First-principles data

Crystal, Case, Method, Remark, Result
Al(C2H5)F2 adsorbed on the Al-terminated (110) surface of γ-TiAl, -, optB88-vdW//rev-vdW-DF2, the same calculation in rev-vdW-DF2 missed its lab check, "chemisorption or physisorption energy (negative if bound) -2.01 eV; formation energy referenced to solid Al and gas-phase CH4, HF and H2 -3.56 eV"
C2H6 on 1 ML H-capped Si(111) (one H atop each top Si), "adsorbed as the whole molecule, 0.87 per square nanometre", rev-vdW-DF2//r²SCAN+rVV10, not checked against measurements, "E_slab+ads − E_slab − E_ads,free -0.16 eV"
CH3N(CH3)CH2C(CH3)O adsorbed on Al/Ni-terminated NiAl(110), -, RPBE//rev-vdW-DF2, the same calculation in rev-vdW-DF2 missed its lab check, "chemisorption or physisorption energy (negative if bound) 0.18 eV; E_f (vs. CH4(g), H2O(g), NH3(g), H2(g)) 6.56 eV"
"CF3CH2OH adsorbed on hydroxylated α-Al2O3(0001), with 15.3 bridging OH per nm²", "coverage 0.73 per nm², intact", RPBE-D3//r²SCAN+rVV10, not checked against measurements, "E_slab+ads − E_slab − E_ads,free -0.82 eV"
acetone adsorbed on bare monoclinic HfO2(-111), "adsorbed as the whole molecule, 0.76 per square nanometre", RPBE-D3//r²SCAN+rVV10, a bond of the surface opens, "E_slab+ads − E_slab − E_ads,free -1.15 eV"
RuO4 adsorption complex on Si0.5Ge0.5(100)-(2x1) at an hydrogen coverage of one atom per dimer atom, "adsorbed as the whole molecule, 0.82 per square nanometre", HSE06-D3//r²SCAN+rVV10, "not checked against measurements; the gap nearly closes, so it's sensitive to the cell and method; one random arrangement of the alloy; at best metastable, as a reacted form is lower in r2SCAN+rVV10; a bond of the surface opens", "E_slab+ads − E_slab − E_ads,free -4.02 eV"
HfCl4 adsorbate on NH2-modified α-cristobalite SiO2(101) (NH2: 4.9 nm⁻²), "adsorbed as the whole molecule, 0.61 per square nanometre", r²SCAN+rVV10, "not checked against measurements; the surface is metastable, as it has a lower form", "E_slab+ads − E_slab − E_ads,free -1.72 eV"
NH3 adsorbed on Br-precovered Mo(110) with 6.2 Br atoms per nm², in-plane cell area 1.12 nm², optB88-vdW//rev-vdW-DF2, the same calculation in rev-vdW-DF2 missed its lab check on clean surfaces, chemisorption or physisorption energy (negative if bound) -1.16 eV; coverage-induced change in adsorption energy from the clean surface (positive if weaker) -0.04 eV
TaCl5/β-Ga2O3(010) (clean surface), "adsorbed as the whole molecule, 0.73 per square nanometre", HSE06-D3//r²SCAN+rVV10, "not checked against measurements; partly dissociated, with a bond stretched by over 18%; the surface is metastable, as it has a lower form; at best metastable, as a reacted form is lower in r2SCAN+rVV10", "E_slab+ads − E_slab − E_ads,free -3.93 eV"
CH3NH2/Cu(111), -, RPBE//rev-vdW-DF2, the same calculation in rev-vdW-DF2 missed its lab check, "chemisorption or physisorption energy (negative if bound) -0.20 eV; formation energy relative to CH4(g), NH3(g) and H2(g) 0.96 eV"
CF4 adsorbed on the clean MgO(100) surface, "adsorbed as the whole molecule, 0.71 per square nanometre", HSE06-D3//r²SCAN+rVV10, not checked against measurements, "E_slab+ads − E_slab − E_ads,free -0.23 eV"
C2H2 adsorbed on single-layer MoS2 without a substrate, "adsorbed as the whole molecule, 0.72 per square nanometre", r²SCAN+rVV10, not checked against measurements, "E_slab+ads − E_slab − E_ads,free -0.16 eV"
NH3 adsorbed on F-precovered Ir(111) with 7.8 F atoms per nm², in-plane cell area 1.03 nm², RPBE//rev-vdW-DF2, the same calculation in rev-vdW-DF2 missed its lab check on clean surfaces, chemisorption or physisorption energy (negative if bound) -1.98 eV; coverage-induced change in adsorption energy from the clean surface (positive if weaker) -1.24 eV
HNMe2 adsorbed on bare TiN(100), "adsorbed as the whole molecule, 0.86 per square nanometre", RPA@PBEsol//r²SCAN+rVV10, not checked against measurements, "E_slab+ads − E_slab − E_ads,free -1.00 eV"
"SiMe4 adsorbed on Ge(100)-(2×1), with one Cl on each dimer atom", "coverage 0.78 per nm², intact", r²SCAN+rVV10, not checked against measurements, "E_slab+ads − E_slab − E_ads,free -0.28 eV"
"Mo(NMe2)4 adsorbed on hydroxylated monoclinic ZrO2(-111), with 4.5 bridging OH per nm²", "adsorbed as the whole molecule, 0.75 per square nanometre", RPBE-D3//r²SCAN+rVV10, "not checked against measurements; at best metastable, as a reacted form is lower in r2SCAN+rVV10; a bond of the surface opens", "E_slab+ads − E_slab − E_ads,free -1.35 eV"
N2O adsorbed on Ru(0001) precovered with 1.3 PhEt per nm², "1.59 nm² cell, PhEt: ethylbenzene", r²SCAN+rVV10//rev-vdW-DF2, the same calculation in rev-vdW-DF2 missed its lab check on clean surfaces, chemisorption or physisorption energy (negative if bound) -1.66 eV
adsorbed H2S on β-Si3N4(0001) terminated with 6.0 Cl plus 6.0 NH per nm², "adsorbed as the whole molecule, 0.67 per square nanometre", RPBE-D3//r²SCAN+rVV10, not checked against measurements, "E_slab+ads − E_slab − E_ads,free -0.17 eV"
Al(C2H5)Cl2 on the Al-terminated (110) surface of Al3Ta, -, rev-vdW-DF2, this method missed its lab check, "chemisorption or physisorption energy (negative if bound) -2.07 eV; formation energy referenced to solid Al and gas-phase CH4, HCl and H2 -2.83 eV"
"AlH2(N(CH3)2) on RuAl(100), Al termination", -, rev-vdW-DF2, this method missed its lab check, "chemisorption or physisorption energy (negative if bound) -2.71 eV; formation energy referenced to solid Al and gas-phase CH4, NH3 and H2 -0.34 eV"
Me3Al on the unpassivated Au(111) surface, "adsorbed as the whole molecule, 0.86 per square nanometre", rev-vdW-DF2, "the same calculation in r2SCAN+rVV10 missed its lab check; the real surface's reconstruction is left out; counts from the monomer, though the vapour can be largely dimers", "E_slab+ads − E_slab − E_ads,free -0.77 eV"
"CF4 adsorbed on NH2/NH3-terminated AlN(0001), 3 NH2 and 1 NH3 per 4 top Al atoms", "adsorbed as the whole molecule, 1.00 per square nanometre", RPBE-D3//r²SCAN+rVV10, not checked against measurements; the slab has an unscreened polarization field, "E_slab+ads − E_slab − E_ads,free -0.13 eV"
O2/hydroxylated wz-ZnO(0001) with a bridging OH coverage of 5.6 nm⁻², "adsorbed as the whole molecule, 0.92 per square nanometre", r²SCAN+rVV10, not checked against measurements; the slab has an unscreened polarization field, "E_slab+ads − E_slab − E_ads,free -0.22 eV"
HBr on an a-InGaZnO4 surface with an OH density of 6.9 nm⁻², "adsorbed as the whole molecule, 0.86 per square nanometre", RPBE-D3//r²SCAN+rVV10, "not checked against measurements; one small patch, and a learned potential made the glass; the surface is metastable, as it has a lower form; at best metastable, as a reacted form is lower in r2SCAN+rVV10", "E_slab+ads − E_slab − E_ads,free -0.44 eV"